Computed values

Q: What does r²SCAN+rVV10 give for the reaction Ru(tmm)(CO)3 → C7H5O3Ru* + H* (by C-H scission, on the surface's metal atoms; Ru(tmm)(CO)3 = tricarbonyl(trimethylenemethane)ruthenium) on O-precovered W(110) (θ = 0.5 ML, threefold hollows, 2×1 structure) (supercell area of 1.13 nm²) (remark: this method missed its lab check on barriers; a bond of the adsorbed molecule is much longer than in the gas; a lower, reacted state exists; a structure isn't fully relaxed; the saddle may be that of another motion)?
A: The reaction barrier from the adsorbed state is 1.17 eV.

Task: estimate the r²SCAN+rVV10 result for the reaction Mo(CO)2(NO)* + H2 → Mo(CO)(NO)(H2)* + CO on β-Si3N4(0001) with 6.0 OH and 6.0 NH per nm², carrying the product of O-H* + Mo(MeCp)(CO)2(NO) → O-Mo(CO)2(NO)* + MeCpH (supercell area of 1.50 nm²) (remark: not checked against measurements; a higher saddle may lie on the way; the precursor's own reaction is doubtful; the saddle may be that of another motion; the slab has a lower form).
Answer: reaction barrier from the adsorbed state 1.36 eV and transition-state energy relative to the separated reactants 1.10 eV